{"compound": "ordered AlP0.75As0.25", "space_group": "Cm", "method": "PBEsol", "remark": "doubtful", "conduction-band effective mass [mₑ]": 0.31}
{"compound": "ordered Ga0.75Al0.25As", "space_group": "Amm2", "system": "strained +2.25% in shear between [100] and [010]", "method": "GFN1-xTB (tight binding)", "remark": "without LO-TO splitting", "highest phonon wavenumber at q = 0 (without LO–TO splitting) [cm⁻¹]": 317}
{"compound": "Au1 Cs1", "space_group": "Pm-3m", "method": "PET-OMAD-S (machine-learned potential)", "GH [GPa]": 8.30, "Young's modulus (Voigt–Reuss–Hill average) [GPa]": 21.08, "second-order elastic constant C11 [GPa]": 23.45, "second-order elastic constant C12 [GPa]": 11.18, "second-order elastic constant C44 [GPa]": 10.16, "Poisson's ratio (Voigt–Reuss–Hill average)": 0.270}
{"compound": "Ba2 In1 O6 V1", "space_group": "P4/mmm", "method": "PET-OMat-S (machine-learned potential)", "average volume per atom [A^3/atom]": 14.2}